DFT results

Within PET-OMat-S (machine-learned potential), ZrWB4 in P-6m2 is found to have a heat of formation of -0.47 eV/atom.